DFT results

crystal & case & method & remark & shortest edge of the pseudocubic cell [Å] & middle edge of the pseudocubic cell [Å] & longest edge of the pseudocubic cell [Å] \\
\hline
antipolar Pbca-Hf$_{0.5}$Zr$_{0.5}$O$_2$ with 3.12% of the host cations replaced by strontium and 1.56% of the oxygen sites left vacant to compensate & polar-phase (111) in-plane lattice, ε$_∥$ = -1%, this phase in its lowest-energy epitaxial orientation, single quasirandom Zr$_{16}$Hf$_{15}$SrO$_{63}$ supercell & LDA & not checked against measurements & 4.967 & 5.028 & 5.187 \\
antipolar orthorhombic (Pbca) ZrO2 with S on 1.56% of the anion sites & unstrained Zr$_{32}$O$_{63}$S supercell & r²SCAN & not checked against measurements & 5.064 & 5.108 & 5.289 \\
monoclinic (P21/c) Hf0.75Zr0.25O2 with Ca on 3.12% of the cation sites and compensating vacancies on 1.56% of the O sites & stress-free, one quasi-random Hf23Zr8CaO63 cell & HSE06 & not checked against measurements & 5.143 & 5.186 & 5.315 \\
(Sc, V) co-doped monoclinic HfO$_2$ (P21/c) with 6.25% Sc and 6.25% V on the cation sites & zero stress, one Hf$_{28}$Sc$_2$V$_2$O$_{64}$ special quasirandom structure (SQS) & LDA & not checked against measurements & 5.018 & 5.117 & 5.198 \\
vacancy-compensated Sr-doped Pca2₁ HfO$_2$, Sr on 6.25% of cation sites and vacancies on 3.12% of O sites & polar-phase (001) in-plane lattice, ε$_∥$ = 0%, this phase in its lowest-energy epitaxial orientation, single quasirandom Hf$_{30}$Sr$_2$O$_{62}$ supercell & PBEsol & not checked against measurements & 5.023 & 5.093 & 5.254 \\
centrosymmetric tetragonal P42/nmc HfO$_2$ with S on 6.25% of the anion positions & unstrained Hf$_{32}$O$_{60}$S$_4$ supercell & HSE06 & not checked against measurements; the tetragonal cell is distorted, and is tetragonal only on average & 5.152 & 5.161 & 5.305 \\
nitrogen-substituted HfO$_2$ in the antipolar orthorhombic Pbca structure (3.12% of anion sites substituted, compensating vacancies on 1.56% of oxygen sites) & in its most stable orientation for a coherent match to the (111) plane of the polar polymorph under -2% biaxial strain, Hf$_{32}$O$_{61}$N$_2$ supercell & r²SCAN & not checked against measurements & 4.973 & 5.053 & 5.191 \\
vacancy-compensated Ca-doped Pca2₁ ZrO$_2$, Ca on 6.25% of cation sites and vacancies on 3.12% of O sites & polar-phase (001) in-plane lattice, ε$_∥$ = +2%, this phase in its lowest-energy epitaxial orientation, single quasirandom Zr$_{30}$Ca$_2$O$_{62}$ supercell & PBEsol & not checked against measurements & 5.021 & 5.180 & 5.310 \\
antipolar o-HfO$_2$ (Pbca) with 9.38% of cation sites occupied by Ga and 9.38% by P & zero stress, one Hf$_{26}$Ga$_3$P$_3$O$_{64}$ special quasirandom structure (SQS) & r²SCAN & not checked against measurements & 4.975 & 5.109 & 5.213 \\
La-doped tetragonal HfO$_2$ (P42/nmc, 12.5% cation substitution, 3.12% of O sites vacant for charge compensation) with dopants sequentially filling adjacent cation planes perpendicular to the b axis of the polar phase & unstrained Hf$_{28}$La$_4$O$_{62}$ supercell & HSE06 & not checked against measurements; the tetragonal cell is distorted, and is tetragonal only on average & 5.142 & 5.166 & 5.178 \\
Sn-doped antipolar orthorhombic Pbca HfO$_2$ with 6.25% of the cation sites occupied by Sn & polar-phase (111) in-plane lattice, ε$_∥$ = -2%, this phase in its lowest-energy epitaxial orientation, single quasirandom Hf$_{30}$Sn$_2$O$_{64}$ supercell & PBEsol & not checked against measurements & 4.961 & 5.014 & 5.183 \\
polar orthorhombic (Pca21) HfO2 with La on 6.25% of the cation sites and Nb on 6.25% of the cation sites & clamped to the polar phase's (001) plane at -2% biaxial strain, in its own lowest orientation, one quasi-random Hf28La2Nb2O64 cell & PBEsol & not checked against measurements & 4.955 & 5.147 & 5.273 \\